Formula  Space group  Case  Functional  Result
ZrHfCO  P3m1  -  WC  DOS near E$_F$ (about ±0.2 eV) 0.241 states/eV per atom; average Fermi velocity 4.193 10⁵ m/s
NbRu2Al  Fm-3m  -  MS2  DOS near E$_F$ (about ±0.2 eV) 0.046 states/eV per atom
TiGe  P$\bar{3}$m1  -  GGA-PBEsol  DOS near E$_F$ (about ±0.2 eV) 1.170 states/eV per atom; average Fermi velocity 3.261 10⁵ m/s; intraband plasma frequency ω$_p$ (isotropic average) 5.166 eV; free-carrier plasma energy in the ab plane 5.866 eV; unscreened plasma frequency along c 3.354 eV; ρ$_{0λ}$ averaged over transport directions 7.708 10⁻¹⁶ Ω m²
GaRuLa  P4/nmm  -  PW91  DOS near E$_F$ (about ±0.2 eV) 0.466 states/eV per atom
CrB-type CaSi  Cmcm  -  optB88-vdW  DOS near E$_F$ (about ±0.2 eV) 0.415 states/eV per atom
AlB2-type ZrB2  P6/mmm  +1% biaxial strain in the (10-10) plane, other dimensions held  r²SCAN  DOS near E$_F$ (about ±0.2 eV) 0.101 states/eV per atom; strain energy per atom 3.949 meV/atom; average in-plane normal stress (+ tensile, − compressive) 6.016 GPa
hcp Mg  -  under 8 GPa pressure  r²SCAN  DOS near E$_F$ (about ±0.2 eV) 0.327 states/eV per atom; average Fermi velocity 9.821 10⁵ m/s; intraband plasma frequency ω$_p$ (isotropic average) 7.215 eV; free-carrier plasma energy in the ab plane 7.040 eV; unscreened plasma frequency along c 7.552 eV; ρ$_{0λ}$ averaged over transport directions 10.61 10⁻¹⁶ Ω m²
CsCl-type AgLi  -  -  LAK  DOS near E$_F$ (about ±0.2 eV) 0.283 states/eV per atom
NiTiSb  F$\bar{4}$3m  -  SCAN  DOS near E$_F$ (about ±0.2 eV) 0.923 states/eV per atom; average Fermi velocity 2.815 10⁵ m/s
O1-TiLiS$_2$  -  -  LDA+U  DOS near E$_F$ (about ±0.2 eV) 0.464 states/eV per atom; average Fermi velocity 4.115 10⁵ m/s
SnCu$_3$  P6$_3$/mmc  -  GGA-PBE  DOS near E$_F$ (about ±0.2 eV) 0.256 states/eV per atom
rock-salt HfC  Fm$\bar{3}$m  -  GGA-PBEsol  DOS near E$_F$ (about ±0.2 eV) 0.145 states/eV per atom; intraband plasma frequency ω$_p$ (isotropic average) 3.549 eV; ρ$_{0λ}$ averaged over transport directions 27.07 10⁻¹⁶ Ω m²